Calculated properties

Mg3RhGa2 [Immm] (-1% uniaxial strain along [100]) was studied in mTASK, where its density of electronic states g(E) within roughly 0.2 eV on either side of the Fermi level equals 0.404 states/eV per atom.
TiAgSn [F-43m] was studied in PBEsol+SOC (remark: not the ground state), where its density of electronic states g(E) within roughly 0.2 eV on either side of the Fermi level equals 1.369 states/eV per atom, its largest atomic spin magnetic moment equals 0.474 Bohr magnetons and its maximum absolute local orbital moment equals 0.010 Bohr magnetons.
chalcopyrite CdGeP2 [I-42d, tetragonal] was studied in PBEsol, where its arithmetic mean of the Voigt and Reuss shear moduli equals 36.97 GPa, its isotropic Young's modulus in the Voigt–Reuss–Hill (VRH) scheme equals 94.99 GPa, its c11 equals 109.5 GPa, its c12 equals 55.71 GPa and its c13 equals 58.12 GPa.
Within PBEsol, rhombohedral SnZrMoSe6 [R3, rhombohedral] is found to have a calculated band gap Eg of 0.00 eV.
Within LDA, monoclinic Al4SrS7 [C2/c, monoclinic] (+1% uniaxial strain along [010]) is found to have a calculated minimum vertical band gap of 2.495 eV.
Within PET-OMat-S (machine-learned potential), MgZrZn6 [P4/mmm] is found to have a bulk modulus K of 73 GPa.
tetragonal Lu3O4Br [P4/mmm, tetragonal] was studied in r²SCAN+D4, where its calculated band gap Eg equals 1.56 eV.
tetragonal MoNb2Hf [P4/mmm, tetragonal] was studied in r2SCAN (remark: without LO-TO splitting), where its highest phonon wavenumber at q = 0 (without LO–TO splitting) equals 222 cm-1.
trigonal BiBaAsO6 [P312, trigonal] was studied in r2SCAN, where its static relative permittivity equals 11.6.
tetragonal Cs2PoBrCl5 [I4mm, tetragonal] (+1% biaxial strain in the (100) plane) was studied in DD-r²SCANH, where its calculated minimum vertical band gap equals 5.473 eV.
rhombohedral RuNaF6 [R-3, rhombohedral] was studied in r2SCAN, where its total magnetic moment per atom equals 0.38 μB/atom.
Within PBEsol, Au2InSn [I-4m2] is found to have a ρλ perpendicular to the c-axis of 10.36 10⁻¹⁶ Ω m² and a ρλ along the c-axis of 11.48 10⁻¹⁶ Ω m².